Calculated properties

crystal, space group, case, functional, remark, result
alpha-Al2O3, R-3c, "La on Al's site, in its lowest form at each charge", HSEsol, not checked against measurements, "relaxation volume for q = +2, EF at the VBM 19.2 Å3; relaxation volume of the defect with charge +2, electron chemical potential at the CBM 35.1 Å3"
bixbyite yttrium oxide, -, "N_O-Ge_Y, in its lowest form at each charge", DD-r2SCAN, not checked against measurements, "relaxation volume for q = +1, EF at the VBM -8.5 Å3; relaxation volume of the defect with charge +1, electron chemical potential at the CBM -3.8 Å3"
Ni₂Al₃, P3̄m1, "P at a vacancy trap on the Ni sublattice, P next to 8 Al and 3 Ni", r²SCAN, "rough, from a coarse k-mesh", relaxation volume ΔV_rel 5.1 Å3
tungsten, Im3̄m, "Va_W-Zr_W, in the lowest form on its migration path", GGA-PBEsol, this method missed its lab check, relaxation volume ΔV_rel -1.4 Å3
4H-SiC, P63mc, "Ti on Si's site next to interstitial F, in its lowest form at each charge", HSE, not checked against measurements, "relaxation volume for q = -1, EF at the VBM 13.9 Å3; relaxation volume of the defect with charge -1, electron chemical potential at the CBM 13.5 Å3; gradient of formation energy against tensile biaxial strain, (001) plane, charge -1, p-type limit (EF at VBM) -335 meV/%; lowest slope of formation energy vs. tensile strain among defect orientations, uniaxial stress along [100], charge -1, Fermi level at the valence band maximum -136 meV/%; max ∂E_form/∂ε for [100] uniaxial stress, tension positive, maximum taken over orientations, charge state q = -1, εF = VBM -126 meV/%"
molybdenum disilicide, I4/mmm, "Mo_Si antisite paired with an Si interstitial, lowest such form found", r²SCAN, -, defect relaxation volume (300-site supercell) 27.3 Å3
zinc-blende AlAs, F-43m, "interstitial Sn, in the lowest form on its migration path", GGA-PBEsol, a rival form or path lies close; not checked against measurements, "relaxation volume for q = +2, EF at the VBM 25.8 Å3; relaxation volume of the defect with charge +2, electron chemical potential at the CBM 18.4 Å3"
cubic zinc selenide, -, "point defect Seᵢ, in its lowest form at each charge", HSE, not checked against measurements, "V_rel (q = 0) 29.2 Å3; minimum dE_f/dε over defect orientations for biaxial tensile strain in the (001) plane, charge state 0 -152 meV/%; upper bound over defect orientations of the formation energy change per unit tensile biaxial strain in the (001) plane, defect charge 0 -47 meV/%; minimum ∂E_form/∂ε over orientations, uniaxial tension along [110] with lateral relaxation, charge state 0 -76 meV/%; dE_f/dε for uniaxial stress ∥ [110] (ε > 0 in tension, q = 0, max. over orientations) -24 meV/%"
wurtzite GaN, P63mc, "Mn on Ga's site next to interstitial N, in its lowest form at each charge", HSE, not checked against measurements, "relaxation volume for q = -1, EF at the VBM 11.4 Å3; relaxation volume of the defect with charge -1, electron chemical potential at the CBM 5.3 Å3; gradient of formation energy against tensile biaxial strain, (001) plane, charge -1, p-type limit (EF at VBM) -224 meV/%; lowest slope of formation energy vs. tensile strain among defect orientations, uniaxial stress along [100], charge -1, Fermi level at the valence band maximum -99 meV/%; max ∂E_form/∂ε for [100] uniaxial stress, tension positive, maximum taken over orientations, charge state q = -1, εF = VBM -64 meV/%"
m-hafnium oxide, -, "Ti_Hf-Lu_Hf, in its lowest form at each charge", HSE, not checked against measurements, V_rel (q = 0) 0.0 Å3
magnesium oxide, Fm3̄m, "Na_Mg-Na_Mg, in its lowest form at each charge", HSEsol, not checked against measurements, "relaxation volume for q = -1, EF at the VBM 10.8 Å3; relaxation volume of the defect with charge -1, electron chemical potential at the CBM 0.7 Å3"
zinc-blende ZnS, -, "Va_S-Na_Zn, in its lowest form at each charge", r²SCAN, not checked against measurements, "relaxation volume for q = -1, EF at the VBM -15.5 Å3; relaxation volume of the defect with charge -1, electron chemical potential at the CBM -24.9 Å3; gradient of formation energy against tensile biaxial strain, (001) plane, charge -1, p-type limit (EF at VBM) 61 meV/%; lowest slope of formation energy vs. tensile strain among defect orientations, uniaxial stress along [110], charge -1, Fermi level at the valence band maximum 9 meV/%; max ∂E_form/∂ε for [110] uniaxial stress, tension positive, maximum taken over orientations, charge state q = -1, εF = VBM 54 meV/%"